[vdW-DF3-opt2] trigonal Pb2SnSTe2 (P3m1), -0.8% (0001) biaxial strain: V/N = 31 Å3/atom
[rVV10] orthorhombic InSbSe3 (Cmc21): V/N = 28 Å3/atom